Calculated properties

Q: What does DFT-r2SCAN give for CdZn3S3Te in Cm (+3% uniaxial strain along [100])?
A: The volume is 23.3 Å³/atom.